Formula; Space group; Theory; Result; lab value
NaPaN2; R-3m; r2SCAN shifted to the HSE06 gap+SOC; "refractive index perpendicular to the c axis at 589 nm 2.65; refractive index n_c at 589 nm 2.20"; -
C26H34N2O4S4; P-1; r2SCAN+rVV10 shifted to the HSE06 gap; "index of refraction at 5° to the a-axis for a wavelength of 589 nm 1.36; n at 589 nm along the indicatrix axis 46° from the crystallographic c axis 1.75; n at 589 nm along the indicatrix axis 44° from the crystallographic c axis 3.35"; -
MgMnTi2O6; R3; r2SCAN+U shifted to the HSE06 gap; "refractive index perpendicular to the c axis at 589 nm 2.30; refractive index n_c at 589 nm 2.14"; -
C12H16N4O6S; P2_1; r2SCAN+rVV10 shifted to the HSE06 gap; "index of refraction at 43° to the a-axis for a wavelength of 589 nm 1.57; refractive index at 589 nm for light polarized along b 1.86; n at 589 nm along the indicatrix axis 30° from the crystallographic c axis 1.90"; -
C23H13NO2; P2_1/m; r2SCAN+rVV10 shifted to the HSE06 gap; "refractive index at 589 nm for light polarized along b 1.73; n at 589 nm along the indicatrix axis 45° from the crystallographic c axis 2.19; index of refraction at 40° to the a-axis for a wavelength of 589 nm 2.43"; -
KBaLaBr6; P-31c; r2SCAN+rVV10 shifted to the HSE06 gap; "refractive index perpendicular to the c axis at 589 nm 1.74; refractive index n_c at 589 nm 1.72"; -
C14H15Cl2NS; P-1; r2SCAN+rVV10 shifted to the HSE06 gap; "index of refraction at 50° to the a-axis for a wavelength of 589 nm 1.66; refractive index for 589 nm light polarised at an angle of 51° to the b-axis 1.84; n at 589 nm along the indicatrix axis 36° from the crystallographic c axis 1.91"; -
hexagonal Gd2O3; -; r2SCAN shifted to the HSE06 gap; "refractive index perpendicular to the c axis at 589 nm 2.08; refractive index n_c at 589 nm 2.04"; Gd2O3 (cubic, Ia-3): refractive index = 1.96 (single crystal, at 589 nm, 298 K)